DFT results

Within PBE+D3(BJ), a 2D form of In₂TeS is found to have an electron affinity of 3.62 eV.
Within PET-MAD-S 1.6 (machine-learned potential), Hf₄CN₃ [#221] is found to have a bulk elastic modulus of 247 GPa.